Simulation summary

crystal	system	functional	remark	result
gaseous TaO(OH)(OtBu)2	name: bis(tert-butoxo)(hydroxo)oxotantalum	r²SCAN-D4//ωB97X-D3(BJ)	not checked against measurements	first vertical ionization energy 9.12 eV; adiabatic ionization energy (AIE) 8.99 eV
gaseous La(NCO)3	name: tris(isocyanato)lanthanum	CCSD(T)//ωB97X-D3(BJ)	not checked against measurements	first vertical ionization energy 10.63 eV; adiabatic ionization energy (AIE) 9.77 eV; vertical first electron affinity 1.56 eV; adiabatic electron affinity EA_ad 1.69 eV; vertical detachment energy of the anion 1.91 eV
gaseous Co(iPr-amd)2	name: bis(N,N'-diisopropylacetamidinato)cobalt	PBE0-D3(BJ)//ωB97X-D3(BJ)	not checked against measurements; not a one-electron transition, so may not be a spectrum's first strong band	first vertical ionization energy 6.43 eV
gaseous CoCp(NMe3)	name: (cyclopentadienyl)(trimethylamine)cobalt	B2GP-PLYP-D3(BJ)//ωB97X-D3(BJ)	not checked against measurements	first vertical ionization energy 5.94 eV; adiabatic ionization energy (AIE) 5.91 eV